First-principles data

Task: estimate the r²SCAN shifted to the HSE06 gap result for BaHfSi2O7 (C2).
Answer: direct optical absorption onset E_onset at 1 μm⁻¹ 6.79 eV, calculated absorption onset relative to the band gap 0.11 eV, direct optical absorption onset E_onset at 10 μm⁻¹ 7.04 eV, α_dir(589 nm) 0.00 per μm and ideal solar conversion efficiency of a 0.5 micron thick PV cell without phonon-assisted absorption 0.0 %

Task: estimate the r²SCAN shifted to the HSE06 gap result for wolframite indium orthotantalate (P2/c, No. 13).
Answer: direct optical absorption onset E_onset at 1 μm⁻¹ 5.53 eV, calculated absorption onset relative to the band gap 0.21 eV, direct optical absorption onset E_onset at 10 μm⁻¹ 5.78 eV, α_dir(589 nm) 0.00 per μm and ideal solar conversion efficiency of a 0.5 micron thick PV cell without phonon-assisted absorption 0.0 %

Q: What does r²SCAN shifted to the HSE06 gap give for V2YbRb3O8 (P-3m1, No. 164)?
A: The direct optical absorption onset E_onset at 1 μm⁻¹ is 4.77 eV, the calculated absorption onset relative to the band gap is 0.03 eV, the direct optical absorption onset E_onset at 10 μm⁻¹ is 5.11 eV, the α_dir(589 nm) is 0.00 per μm and the ideal solar conversion efficiency of a 0.5 micron thick PV cell without phonon-assisted absorption is 0.0 %.

Task: estimate the r²SCAN+U shifted to the HSE06 gap result for NiFe2(PO4)2 (P21/c).
Answer: direct optical absorption onset E_onset at 1 μm⁻¹ 3.57 eV, calculated absorption onset relative to the band gap 0.01 eV, direct optical absorption onset E_onset at 10 μm⁻¹ 5.64 eV, α_dir(589 nm) 0.00 per μm and ideal solar conversion efficiency of a 0.5 micron thick PV cell without phonon-assisted absorption 0.7 %

Task: estimate the r²SCAN+rVV10 shifted to the HSE06 gap result for C18H10Cl4N2 (P-1, No. 2).
Answer: direct optical absorption onset E_onset at 1 μm⁻¹ 3.69 eV, calculated absorption onset relative to the band gap 0.01 eV, direct optical absorption onset E_onset at 10 μm⁻¹ 4.16 eV, α_dir(589 nm) 0.00 per μm and ideal solar conversion efficiency of a 0.5 micron thick PV cell without phonon-assisted absorption 0.6 %

Task: estimate the r²SCAN+U shifted to the HSE06 gap result for RbCoCrF6 (C2/m).
Answer: direct optical absorption onset E_onset at 1 μm⁻¹ 3.94 eV, calculated absorption onset relative to the band gap 0.20 eV, direct optical absorption onset E_onset at 10 μm⁻¹ 7.18 eV, α_dir(589 nm) 0.00 per μm and ideal solar conversion efficiency of a 0.5 micron thick PV cell without phonon-assisted absorption 0.1 %

Q: What does r²SCAN shifted to the HSE06 gap give for Rb3Sr2SbO6 (C2/m)?
A: The direct optical absorption onset E_onset at 1 μm⁻¹ is 4.24 eV, the calculated absorption onset relative to the band gap is 0.38 eV, the direct optical absorption onset E_onset at 10 μm⁻¹ is 5.18 eV, the α_dir(589 nm) is 0.00 per μm and the ideal solar conversion efficiency of a 0.5 micron thick PV cell without phonon-assisted absorption is 0.0 %.

Task: estimate the r²SCAN+rVV10 shifted to the HSE06 gap result for C11H16O2 (P21).
Answer: direct optical absorption onset E_onset at 1 μm⁻¹ 5.37 eV, calculated absorption onset relative to the band gap 0.01 eV, direct optical absorption onset E_onset at 10 μm⁻¹ 5.57 eV, α_dir(589 nm) 0.00 per μm and ideal solar conversion efficiency of a 0.5 micron thick PV cell without phonon-assisted absorption 0.0 %

Q: What does r²SCAN shifted to the HSE06 gap + spin-orbit coupling give for USrBa2O6 (R-3, No. 148)?
A: The direct optical absorption onset E_onset at 1 μm⁻¹ is 4.51 eV, the calculated absorption onset relative to the band gap is 0.61 eV, the direct optical absorption onset E_onset at 10 μm⁻¹ is 5.53 eV, the α_dir(589 nm) is 0.00 per μm and the ideal solar conversion efficiency of a 0.5 micron thick PV cell without phonon-assisted absorption is 0.0 %.

Q: What does r²SCAN+rVV10 shifted to the HSE06 gap give for C12H12AgN3O5 (P-1, No. 2)?
A: The direct optical absorption onset E_onset at 1 μm⁻¹ is 3.46 eV, the calculated absorption onset relative to the band gap is 0.03 eV, the direct optical absorption onset E_onset at 10 μm⁻¹ is 3.61 eV, the α_dir(589 nm) is 0.00 per μm and the ideal solar conversion efficiency of a 0.5 micron thick PV cell without phonon-assisted absorption is 1.4 %.

Task: estimate the r²SCAN shifted to the HSE06 gap result for ZnNaK2H5 (I4/mcm, No. 140).
Answer: direct optical absorption onset E_onset at 1 μm⁻¹ 4.19 eV, calculated absorption onset relative to the band gap 0.15 eV, direct optical absorption onset E_onset at 10 μm⁻¹ 5.16 eV, α_dir(589 nm) 0.00 per μm and ideal solar conversion efficiency of a 0.5 micron thick PV cell without phonon-assisted absorption 0.0 %

Task: estimate the r²SCAN shifted to the HSE06 gap result for Hf2ON2 (P1, No. 1).
Answer: direct optical absorption onset E_onset at 1 μm⁻¹ 3.81 eV, calculated absorption onset relative to the band gap 0.53 eV, direct optical absorption onset E_onset at 10 μm⁻¹ 4.28 eV, α_dir(589 nm) 0.00 per μm and ideal solar conversion efficiency of a 0.5 micron thick PV cell without phonon-assisted absorption 0.6 %

Task: estimate the r²SCAN shifted to the HSE06 gap result for CaCr2O7 (P21).
Answer: direct optical absorption onset E_onset at 1 μm⁻¹ 3.75 eV, calculated absorption onset relative to the band gap 0.03 eV, direct optical absorption onset E_onset at 10 μm⁻¹ 4.21 eV, α_dir(589 nm) 0.00 per μm and ideal solar conversion efficiency of a 0.5 micron thick PV cell without phonon-assisted absorption 0.4 %

Task: estimate the r²SCAN shifted to the HSE06 gap result for Gd2TeO6 (P2_12_12_1, No. 19).
Answer: direct optical absorption onset E_onset at 1 μm⁻¹ 5.46 eV, calculated absorption onset relative to the band gap 0.36 eV, direct optical absorption onset E_onset at 10 μm⁻¹ 5.98 eV, α_dir(589 nm) 0.00 per μm and ideal solar conversion efficiency of a 0.5 micron thick PV cell without phonon-assisted absorption 0.0 %

Task: estimate the r²SCAN shifted to the HSE06 gap result for (NH4)2Ge7O15 (C2/c).
Answer: direct optical absorption onset E_onset at 1 μm⁻¹ 5.51 eV, calculated absorption onset relative to the band gap 0.62 eV, direct optical absorption onset E_onset at 10 μm⁻¹ 6.25 eV, α_dir(589 nm) 0.00 per μm and ideal solar conversion efficiency of a 0.5 micron thick PV cell without phonon-assisted absorption 0.0 %

Task: estimate the r²SCAN shifted to the HSE06 gap result for YPb2SbO6 (C2/c, No. 15).
Answer: direct optical absorption onset E_onset at 1 μm⁻¹ 3.99 eV, calculated absorption onset relative to the band gap 0.04 eV, direct optical absorption onset E_onset at 10 μm⁻¹ 4.53 eV, α_dir(589 nm) 0.00 per μm and ideal solar conversion efficiency of a 0.5 micron thick PV cell without phonon-assisted absorption 0.0 %

Q: What does r²SCAN+rVV10 shifted to the HSE06 gap give for ScLiKCl5 (C2/c, No. 15)?
A: The direct optical absorption onset E_onset at 1 μm⁻¹ is 5.40 eV, the calculated absorption onset relative to the band gap is 0.17 eV, the direct optical absorption onset E_onset at 10 μm⁻¹ is 5.60 eV, the α_dir(589 nm) is 0.00 per μm and the ideal solar conversion efficiency of a 0.5 micron thick PV cell without phonon-assisted absorption is 0.0 %.

Q: What does r²SCAN shifted to the HSE06 gap give for Cd2SrTl3F9 (P-3m1, No. 164)?
A: The direct optical absorption onset E_onset at 1 μm⁻¹ is 5.43 eV, the calculated absorption onset relative to the band gap is 0.06 eV, the direct optical absorption onset E_onset at 10 μm⁻¹ is 5.59 eV, the α_dir(589 nm) is 0.00 per μm and the ideal solar conversion efficiency of a 0.5 micron thick PV cell without phonon-assisted absorption is 0.0 %.

Task: estimate the r²SCAN+U shifted to the HSE06 gap result for UNaO2Br2 (Amm2, No. 38).
Answer: direct optical absorption onset E_onset at 1 μm⁻¹ 4.60 eV, calculated absorption onset relative to the band gap 0.92 eV, direct optical absorption onset E_onset at 10 μm⁻¹ 5.08 eV, α_dir(589 nm) 0.00 per μm and ideal solar conversion efficiency of a 0.5 micron thick PV cell without phonon-assisted absorption 0.0 %

Task: estimate the r²SCAN shifted to the HSE06 gap result for SrMgC2O6 (R-3, No. 148).
Answer: direct optical absorption onset E_onset at 1 μm⁻¹ 7.55 eV, calculated absorption onset relative to the band gap 0.49 eV, direct optical absorption onset E_onset at 10 μm⁻¹ 7.75 eV, α_dir(589 nm) 0.00 per μm and ideal solar conversion efficiency of a 0.5 micron thick PV cell without phonon-assisted absorption 0.0 %

Task: estimate the r²SCAN+rVV10 shifted to the HSE06 gap result for C10H12Cl2N2Si (C2/c, No. 15).
Answer: direct optical absorption onset E_onset at 1 μm⁻¹ 4.60 eV, calculated absorption onset relative to the band gap 0.02 eV, direct optical absorption onset E_onset at 10 μm⁻¹ 5.20 eV, α_dir(589 nm) 0.00 per μm and ideal solar conversion efficiency of a 0.5 micron thick PV cell without phonon-assisted absorption 0.0 %

Q: What does r²SCAN+rVV10 shifted to the HSE06 gap give for CaBa2Cl6 (Immm, No. 71)?
A: The direct optical absorption onset E_onset at 1 μm⁻¹ is 6.88 eV, the calculated absorption onset relative to the band gap is 0.34 eV, the direct optical absorption onset E_onset at 10 μm⁻¹ is 7.38 eV, the α_dir(589 nm) is 0.00 per μm and the ideal solar conversion efficiency of a 0.5 micron thick PV cell without phonon-assisted absorption is 0.0 %.

Task: estimate the r²SCAN shifted to the HSE06 gap result for Cu2MgSiS4 (Pmn21).
Answer: direct optical absorption onset E_onset at 1 μm⁻¹ 3.32 eV, calculated absorption onset relative to the band gap 0.25 eV, direct optical absorption onset E_onset at 10 μm⁻¹ 4.02 eV, α_dir(589 nm) 0.00 per μm and ideal solar conversion efficiency of a 0.5 micron thick PV cell without phonon-assisted absorption 2.3 %

Q: What does r²SCAN+rVV10 shifted to the HSE06 gap give for Na2MgSiSe4 (I-4)?
A: The direct optical absorption onset E_onset at 1 μm⁻¹ is 3.68 eV, the calculated absorption onset relative to the band gap is 0.15 eV, the direct optical absorption onset E_onset at 10 μm⁻¹ is 4.24 eV, the α_dir(589 nm) is 0.00 per μm and the ideal solar conversion efficiency of a 0.5 micron thick PV cell without phonon-assisted absorption is 0.7 %.

Task: estimate the r²SCAN+rVV10 shifted to the HSE06 gap result for C8H8O3 (Cc, No. 9).
Answer: direct optical absorption onset E_onset at 1 μm⁻¹ 4.28 eV, calculated absorption onset relative to the band gap 0.07 eV, direct optical absorption onset E_onset at 10 μm⁻¹ 4.31 eV, α_dir(589 nm) 0.00 per μm and ideal solar conversion efficiency of a 0.5 micron thick PV cell without phonon-assisted absorption 0.0 %

Q: What does r²SCAN shifted to the HSE06 gap give for thallous chromate (C2/m, No. 12)?
A: The direct optical absorption onset E_onset at 1 μm⁻¹ is 3.35 eV, the calculated absorption onset relative to the band gap is 0.20 eV, the direct optical absorption onset E_onset at 10 μm⁻¹ is 3.52 eV, the α_dir(589 nm) is 0.00 per μm and the ideal solar conversion efficiency of a 0.5 micron thick PV cell without phonon-assisted absorption is 2.1 %.

Task: estimate the r²SCAN+rVV10 shifted to the HSE06 gap result for Sr2P2Se6 (P2_1/c, No. 14).
Answer: direct optical absorption onset E_onset at 1 μm⁻¹ 3.35 eV, calculated absorption onset relative to the band gap 0.17 eV, direct optical absorption onset E_onset at 10 μm⁻¹ 3.51 eV, α_dir(589 nm) 0.00 per μm and ideal solar conversion efficiency of a 0.5 micron thick PV cell without phonon-assisted absorption 2.2 %

Task: estimate the r²SCAN+rVV10 shifted to the HSE06 gap result for HgNa4I4 (I4/m, No. 87).
Answer: direct optical absorption onset E_onset at 1 μm⁻¹ 4.59 eV, calculated absorption onset relative to the band gap 0.01 eV, direct optical absorption onset E_onset at 10 μm⁻¹ 4.78 eV, α_dir(589 nm) 0.00 per μm and ideal solar conversion efficiency of a 0.5 micron thick PV cell without phonon-assisted absorption 0.0 %

Task: estimate the r²SCAN+rVV10 shifted to the HSE06 gap result for RbK2TlI4 (P2/m).
Answer: direct optical absorption onset E_onset at 1 μm⁻¹ 4.33 eV, calculated absorption onset relative to the band gap 0.07 eV, direct optical absorption onset E_onset at 10 μm⁻¹ 4.76 eV, α_dir(589 nm) 0.00 per μm and ideal solar conversion efficiency of a 0.5 micron thick PV cell without phonon-assisted absorption 0.0 %

Task: estimate the r²SCAN+rVV10 shifted to the HSE06 gap result for YBaNaBr6 (P-31c, No. 163).
Answer: direct optical absorption onset E_onset at 1 μm⁻¹ 5.69 eV, calculated absorption onset relative to the band gap 0.09 eV, direct optical absorption onset E_onset at 10 μm⁻¹ 5.77 eV, α_dir(589 nm) 0.00 per μm and ideal solar conversion efficiency of a 0.5 micron thick PV cell without phonon-assisted absorption 0.0 %

Task: estimate the r²SCAN+U shifted to the HSE06 gap result for Al9CrO18B2 (P1, No. 1).
Answer: direct optical absorption onset E_onset at 1 μm⁻¹ 6.98 eV, calculated absorption onset relative to the band gap 1.38 eV, direct optical absorption onset E_onset at 10 μm⁻¹ 7.53 eV, α_dir(589 nm) 0.00 per μm and ideal solar conversion efficiency of a 0.5 micron thick PV cell without phonon-assisted absorption 0.0 %

Task: estimate the r²SCAN+rVV10 shifted to the HSE06 gap result for C12H14N4O4Zn (C2/c, No. 15).
Answer: direct optical absorption onset E_onset at 1 μm⁻¹ 5.09 eV, calculated absorption onset relative to the band gap 0.41 eV, direct optical absorption onset E_onset at 10 μm⁻¹ 6.04 eV, α_dir(589 nm) 0.00 per μm and ideal solar conversion efficiency of a 0.5 micron thick PV cell without phonon-assisted absorption 0.0 %